Computed values

At the PBEsol level, the (1 1 0) Sc₅Ag₄Al surface in P4/mmm (9.6 Å film) shows a density of states within about 0.2 eV of the Fermi energy of 1.025 states/eV per atom.